[DFT-HSE06] C (Fd-3m), Mg on C's site next to a vacancy of C, charge -3, spin 1/2, about Ci symmetry, nucleus: C with 4 C at 1.53 to 1.55 Å, 3.86 Å from the atom with the most spin, mean of 2 alike: principal ¹³C hyperfine value (smallest in size) = 5.42 MHz, principal ¹³C hyperfine value (middle in size) = 5.49 MHz, principal ¹³C hyperfine value (largest in size) = 9.82 MHz, core-polarization part of the isotropic ¹³C hyperfine coupling = -1.26 MHz